compound	space group	functional	result
Cu<sub>3</sub>Sc<sub>2</sub>InO<sub>6</sub>	C2/m	HSE06 hybrid DFT	mass density 5.181 g cm⁻³; average nearest-neighbour interatomic distance 1.911 Å; lattice parameter a 5.636 Å; b 9.763 Å; unit cell dimension c 6.024 Å; conventional unit-cell parameter β 108.1 deg
SnPb2CdTe4	P2/m	GGA-PBEsol	mass density 7.762 g cm⁻³; average nearest-neighbour interatomic distance 3.092 Å; lattice parameter a 7.650 Å; b 4.441 Å; unit cell dimension c 7.722 Å; conventional unit-cell parameter β 109.5 deg
CdSn<sub>8</sub>	I4/mmm	GGA-PBEsol	mass density 7.591 g cm⁻³; average nearest-neighbour interatomic distance 3.241 Å; lattice parameter a 10.38 Å; unit cell dimension c 4.315 Å; average distance between Sn and its 12 nearest neighbours 3.331 Å
Ag<sub>4</sub>Hg<sub>2</sub>Sn<sub>2</sub>Se<sub>3</sub>S<sub>5</sub>	P1	r2SCAN meta-GGA	mass density 5.865 g cm⁻³; average nearest-neighbour interatomic distance 2.493 Å; lattice parameter a 6.899 Å; b 7.303 Å; unit cell dimension c 8.245 Å; average distance between Se and its 4 nearest neighbours 2.645 Å